compound & system & functional & remark & result \\
\hline
the reaction SiIOCH(CH2N(CH3)2)(CH3)* → dmap* + SiI* on Ni/Si-terminated NiSi(010) (axes b < a < c) & dmap: 1-dimethylamino-2-propoxide & RPBE//rev-vdW-DF2 & not checked against measurements & ΔE of reaction with adsorbates at infinite separation -0.54 eV \\
surface step N$_{2}$H$_{4}$* + Cl* → NH$_{2}$NH* + HCl* on an Ir(111) slab carrying 7.8 preadsorbed Cl atoms per nm² & supercell area of 1.03 nm² & r2SCAN+rVV10//rev-vdW-DF2 & not checked against measurements; the layer rearranges into a higher form than its reference, and a lower one may exist; the search may have missed a lower arrangement of the layer & ΔE of reaction with adsorbates at infinite separation 1.03 eV \\
the reaction AlH3* + CuCl* → AlH3Cl* + Cu* on Al/Cu-terminated η2-CuAl(001) (axes b < c < a) & - & RPBE//rev-vdW-DF2 & this method puts whole depositions too far uphill & ΔE of reaction with adsorbates at infinite separation -0.03 eV \\
amorphous InGaZnO$_{4}$ with an areal OH density of 6.9 groups/nm² & reaction O-H* + Ta(NMe2)5 → O-Ta(NMe2)4* + HNMe2 (first ligand exchange), 1.16 nm² supercell & rev-vdW-DF2//r2SCAN+rVV10 & not checked against measurements; one patch of a glass that a learned potential made; other bonds change too & overall reaction energy, from separated reactants to separated products -2.26 eV; energy of the adsorbed products relative to the separated reactants, before desorption -2.70 eV; product desorption energy 0.44 eV \\
bare GaP(110) slab & etch step *PH2 + *PH → *P + PH3(g) (PH3 forming from PH2 and a neighbouring PH; once the site has reacted with 3 HBr), cell area 1.25 nm² & r2SCAN+rVV10 & not checked against measurements; the initial surface may have a lower form; the product's form varies between like surfaces & energy change on reaction to the separated products 2.20 eV; reaction energy, products adsorbed (before desorption) 1.19 eV \\
the reaction Al(C2H5)* → Al* + C2H5* on Al/Ru-terminated RuAl(110) & - & RPBE//rev-vdW-DF2 & this method puts whole depositions too far uphill & ΔE of reaction with adsorbates at infinite separation 0.71 eV \\
reaction CHCCCHCHO* + O* → CHCCCHCO* + OH* on the Rh(100) surface & - & rev-vdW-DF2 & not checked against measurements & ΔE of reaction with adsorbates at infinite separation -0.44 eV \\
dissociation of adsorbed cyclo[CH$_{2}$CH$_{2}$CHCHCH] into adsorbed CpH and H on the Si/Ti-terminated Ti$_{5}$Si$_{3}$(0001) surface & - & RPBE//rev-vdW-DF2 & not checked against measurements; the program warned about an electronic state & ΔE of reaction with adsorbates at infinite separation -0.74 eV \\
acetylacetonate ligand loss from Al(C$_{2}$H$_{5}$)(acac)* on Al-terminated NiAl(100), leaving Al(C$_{2}$H$_{5}$)* and acac* on the surface & acac: acetylacetonate & RPBE//rev-vdW-DF2 & this method puts whole depositions too far uphill & ΔE of reaction with adsorbates at infinite separation -0.23 eV \\
(110) surface of germanium with one H atop every top-layer Ge atom & etch step (*Ge)(*GeH)GeI2 + I(g) → (*Ge)GeI3 + *GeH• (I• breaking the Ge-Ge chain bond; once the site has reacted with 1 HI), 1.36 nm² supercell & HSE06-D3(BJ)//r2SCAN+rVV10 & not checked against measurements; other bonds change too; without the halogen atom's spin-orbit coupling & energy of reaction, separated reactants to product -1.48 eV \\
Si$_{2}$H$_{6}$* → SiH$_{3}$SiH$_{2}$* + H* on Ru(0001) precovered with 11.8 F/nm² & supercell area of 1.02 nm² & RPBE//rev-vdW-DF2 & not checked against measurements; it may split as it lands; an adsorbed state may be short-lived & ΔE of reaction with adsorbates at infinite separation -0.13 eV \\
SiO$_{2}$(101) (α-cristobalite) with a surface hydroxyl density of 4.9 nm⁻² in the form of single silanols & etch step (*O)2(*S)SiF + HF(g) + NH3(g) → (*O)(*S)SiF2 + *OH + NH3(g) (HF breaking the Si-O back bond, with NH3 as the proton's relay; S in place of one of the site's O neighbours), 1.63 nm² supercell & ωB97M-V//r2SCAN+rVV10 with a CCSD(T) cluster correction & not checked against measurements & net reaction energy including product desorption, relative to the separated reactants 0.11 eV \\